Task: estimate the r2SCAN+rVV10 result for Pca2₁ Hf0.5Zr0.5O2 with Sr on 3.12% and Ta on 6.25% of the cation sites (stress-free, Zr15Hf14Ta2SrO64 SQS supercell, one configuration) (remark: not checked against measurements).
Answer: Hill bulk modulus, BH 212 GPa and Hill-averaged shear modulus 110 GPa

Q: What does harmonic transition-state theory on RPBE//rev-vdW-DF2 give for the reaction Rh(CH2CHCHCH2)(Cp)* + O* → Rh(CH2CHCHCH2)* + cyclo[CH(O)CHCHCHCH]* on Rh(100) (remark: an adsorbate's ring lies on the surface, and has nearly left its metal; only an estimate, as no saddle converged)?
A: The log10 of the forward rate constant in s⁻¹ at 200 °C, per site at unit coverages is 0.4, the log10 of the forward rate constant in s⁻¹ at 300 °C, per site at unit coverages is 2.6 and the log10 of the forward rate constant in s⁻¹ at 400 °C, per site at unit coverages is 4.2.

Task: estimate the optB86b-vdW on r2SCAN geometries result for a tin dopant on a titanium site (Sn_Ti) in TiSi (titanium monosilicide) (space group Pnma, No. 62) (element-rich limits at μi = μi(pure element) or where a vacancy formation energy reaches zero, other compounds neglected) (remark: not checked against measurements).
Answer: Sn impurity formation energy in the Ti-rich limit, referenced to bulk Sn 4.65 eV and Sn impurity formation energy in the Si-rich limit, referenced to bulk Sn 3.10 eV

Task: estimate the ωB97M-V//PBE0-D3(BJ) result for the gas-phase reaction MgCp2(NCMe) → MgCp2 + MeCN (NCMe: acetonitrile) (remark: not checked against measurements).
Answer: Gibbs free energy change of the reaction at 298 K and 1 bar -15 kJ/mol

Task: estimate the r²SCAN result for cleavage through a sheet of interstitial C in the (001) plane of MoSi2 (space group I4/mmm) (C11b structure, 2.44 C per nm² or 1 per 4 primitive cells of the plane, neutral cell, cut between atomic planes 1.33 Å apart, with Si outermost on both sides).
Answer: energy per unit area to pull the two half-crystals rigidly apart by 0.25 Å 0.354 J m-2, energy per unit area to pull the two half-crystals rigidly apart by 0.45 Å 0.910 J m-2, energy per unit area to pull the two half-crystals rigidly apart by 0.53 Å 1.152 J m-2, energy per unit area to pull the two half-crystals rigidly apart by 0.65 Å 1.513 J m-2, energy per unit area to pull the two half-crystals rigidly apart by 0.9 Å 2.199 J m-2 and energy per unit area to pull the two half-crystals rigidly apart by 1.4 Å 3.103 J m-2

Task: estimate the r²SCAN result for Mg at the coincidence interface of Ir(111) with Si-terminated 3C-SiC(111) (most stable site, one solute atom per 0.77 nm², matched at 4:3 surface cells, rotated by 30°, SiC strained by 1.9% and 1.9%) (remark: an idealized interface, with no sites tried inside the SiC).
Answer: closest Mg-C separation at the solute atom 2.58 Å, closest Mg-Ir separation at the solute atom 2.67 Å, closest Mg-Si separation at the solute atom 2.82 Å, Bader charge of the Mg solute 1.65 e and volume of the Voronoi polyhedron around the Mg solute 15.0 Å^3

Q: What does LAK on r2SCAN geometries give for an In atom (bonded to 6 O and 1 H; to 6 O without the defect; 1.97 Å from the defect) at interstitial H (charge -1; as H on metal; nearest metals In at 1.9 Å, In at 2.0 Å, Ga at 3.0 Å, Ga at 3.2 Å and In at 3.4 Å) in amorphous oxide with a metal composition of In:Ga:Zn = 2:3:1 (remark: such values missed their lab check, which had only other elements; a learned potential made the glass; the structure isn't a minimum in HSE06; usually not the lowest form at this charge)?
A: The C_Q(¹¹⁵In) is -287 MHz.

Task: estimate the HSE result for Mg on Ge's site in alpha-quartz GeO2 (space group P3121) (in its lowest form at each charge) (remark: the supercell may bias an open shell's anisotropy; not checked against measurements).
Answer: thermodynamic transition level ε(-1/-2) relative to the valence band maximum at a hydrostatic volumetric strain of -1.5% 2.828 eV, thermodynamic transition level ε(-1/-2) relative to the valence band maximum at a hydrostatic volumetric strain of +1.5% 2.830 eV, thermodynamic transition level ε(-1/-2) relative to the valence band maximum under -2% biaxial strain in the (001) plane 2.779 eV, thermodynamic transition level ε(-1/-2) relative to the valence band maximum under +2% biaxial strain in the (001) plane 2.837 eV, Fermi level above EV at which the stable charge state changes between -1 and -2, for the lowest-energy defect orientation at -1% strain under uniaxial stress along [100] 2.834 eV and Fermi level above EV at which the stable charge state changes between -1 and -2, for the lowest-energy defect orientation at +1% strain under uniaxial stress along [100] 2.835 eV

Q: What does r2SCAN+rVV10 give for a bilayer of SnSSe (Se-Sn-S from the bottom) on SnSSe (S-Sn-Se from the bottom) in AbC CaB stacking (bottom-up stacking notation, uppercase anions) (remark: not checked against measurements)?
A: The total energy relative to the AbC AbC-stacked bilayer is 75.33 meV per unit cell and the interlayer distance between facing atomic planes is 3.865 Å.

Q: What does HSE give for a Ga dangling bond with three N back-bonds plus an added S atom near the interface between SiO2 and the polar faces of GaN (0.7 Å inside GaN from interface 1, SiO2/GaN on the (0001) Ga face) (remark: one site in one model; one charge is only metastable; a lower structure may be missing; the passivant also bonds to other atoms; this method missed its lab check)?
A: The (+2/+1) charge transition level above the VBM of GaN is -0.20 eV.

Q: What does r2SCAN + T-matrix and Boltzmann transport give for a molybdenum dopant on a zinc site (Mo_Zn) in wurtzite zinc oxide (charge state +2, 2 unpaired electrons, free-carrier scattering neglected, defect concentration 1 × 10²⁰ cm⁻³) (remark: this method missed its lab check on dopants that give free carriers; leaves out scattering by the defect's spin or reorientation; rough, as an atom is too loosely held to be harmonic; its structure depends on the supercell's size)?
A: The mean phonon-defect scattering rate τ⁻¹ at 1.5 THz from the mass perturbation VM alone is 0.26 ns⁻¹, the mean phonon-defect scattering rate τ⁻¹ at 2 THz from the mass perturbation VM alone is 1.2 ns⁻¹, the mean phonon-defect scattering rate τ⁻¹ at 3 THz from the mass perturbation VM alone is 11 ns⁻¹ and the mean phonon-defect scattering rate τ⁻¹ at 4 THz from the mass perturbation VM alone is 9.2 ns⁻¹.

Q: What does HSE06 on r2SCAN geometries give for an O atom (bonded to 2 In and 2 Ga at 1.96 to 2.20 Å) in a-In-Ga-O (cation ratio In:Ga = 3:1) (defect-free, melt-quenched sample 8) (remark: such values missed their lab check; a learned potential made the glass)?
A: The C_Q (e²qQ/h) of ¹⁷O is 2.72 MHz.

Task: estimate the r2SCAN-D4/SMD//B3LYP-D4 result for Si–O bond cleavage by aqueous OH⁻ at Si(OH)2-O in the Si(OH)2O(SiH2O) ring (a cluster model of strained SiO2) (with 3 extra explicit solvent waters and 1 molar etchant, a second alternative (associative) to the lowest-lying pathway found) (remark: this method missed its lab check).
Answer: free energy of activation ΔG_act (25 °C, max. rise from reactants or any prior minimum) 36.9 kJ/mol

Task: estimate the r²SCAN result for zinc diffusion by exchange with a vacancy in MoP (molybdenum phosphide) (space group P-6m2, No. 187) (substitutional on the P site, paired with V_P) (remark: this method missed its lab check).
Answer: activation energy of diffusion at a fixed vacancy concentration 1.96 eV

Q: What does r²SCAN give for a titanium dopant on a boron site (Ti_B) in zinc-blende boron arsenide (N↑ − N↓ equivalent to 0 μB at q = +1 and 1 μB at q = 0, higher-lying local minimum at q = +1) (remark: this method missed its lab check)?
A: The (+1/0) defect level above the top of the valence band is 0.22 eV and the (+1/0) defect level below the bottom of the conduction band is 1.15 eV.

Task: estimate the r²SCAN result for an In atom (bonded to 5 O at 2.00 to 2.25 Å) in In2O3 in the amorphous phase (defect-free, melt-quenched sample 7) (remark: such values missed their lab check, which had only other elements; a learned potential made the glass; the sign means little, as η is near 1).
Answer: C_Q(¹¹⁵In) 240 MHz and ηQ 0.96